First-principles data

PET-MAD, on structures that it relaxed and DFT didn't run on WAl3 in C2/m, (001) surface (remark: on (001), next to Al) finished: energy barrier for CO(ads) dissociation from a machine learning force field (MLFF), with structures optimised by the same model = 0.66 eV, energy of the CO dissociation transition state, optimised and evaluated with a machine-learned interatomic potential = -0.02 eV, E_ads(dissociated CO, adjacent fragments, MLIP//MLIP) = -2.89 eV
PET-MAD, on structures that it relaxed and DFT didn't run on Sc2HfTiIr4 in Immm, (110) surface (remark: on the HfTiIr2 side of (110), next to Hf, Ir and Ti) finished: energy barrier for CO(ads) dissociation from a machine learning force field (MLFF), with structures optimised by the same model = 0.72 eV, energy of the CO dissociation transition state, optimised and evaluated with a machine-learned interatomic potential = -1.10 eV